According to HISS, ordered Sc0.5Ga0.5N (#8) has a lowest Γ-point phonon frequency excluding acoustic modes (imaginary reported as negative) of 145.4 cm-1.

According to GW (G0W0 from HSE06), chalcopyrite zinc germanium diarsenide has a computed band-gap energy of 1.29 eV. Measurements on ZnGeAs2 (I-42d) find a band gap of 1.15 eV (chalcopyrite, at Γ).

According to mBEEF, FeNiSi2 (#123) has a density of states within about 0.2 eV of the Fermi energy of 0.262 states/eV per atom, a ⟨v_F⟩ of 6.177 10⁵ m/s, a degree of spin polarisation around E_F of -5.87 % and a maximum spin magnetic moment on a single atom of 1.305 μB.

At the DFT-r2SCAN level, Zr2FeRh (Cmmm) shows a magnetization M of 0.20 μB/atom.

According to PBEsol+D3(BJ), Cs2AlBr5 (#123) has a bulk modulus K of 18 GPa.

At the B1WC level, Ga5AlP4Sb2 (#25) (+1.5% biaxial strain in the (001) plane, other dimensions held) shows a computed band-gap energy of 1.04 eV.

According to DFT-PBEsol, Zr3Ti3Ge2Sb (#189) has a bulk modulus K of 136 GPa.

At the DFT (LDA) level, V2Ta (#164) shows an E_form of 0.07 eV per atom.

At the MACE-MPA-0+D3(BJ) (machine-learned potential) level, Cu2Bi2O2SSe (#99) (+2.4% uniaxial strain along [001], other dimensions held) shows a lowest Γ-point phonon frequency excluding acoustic modes (imaginary reported as negative) of 48.48 cm-1.

According to DFT-HSE06, Hf2Zn2Sn (Cmmm) has a computed band-gap energy of 0.00 eV.

According to PET-OMAD-S (machine-learned potential), ordered KLiSe0.75S0.25 (#107) has a cell volume per atom of 23.1 Å³/atom.

At the DFT-PBEsol level, MgTi2Sn (#123) (on the lattice of MgSc2Sn) (remark: doubtful) shows a magnetization M of 0.00 μB/atom.

According to r²SCAN+SOC, BaRh2Zn3 (#191) has an E_form of -0.39 eV per atom.

According to r²SCAN+D3(BJ), RbScPH (P63mc) has a hole effective mass m_h* harmonically averaged over directions of 1.952 m_0.

According to PET-OMat-S (machine-learned potential), La4O (#221) (-2.4% biaxial strain in the (110) plane, other dimensions held) has a lowest Γ-point phonon frequency excluding acoustic modes (imaginary reported as negative) of 69.79 cm-1.

At the DFT-r2SCAN level, Na2CdSiSeTe3 (Cm) shows an average distance from the Na site to its 4 nearest neighbors of 3.106 Å.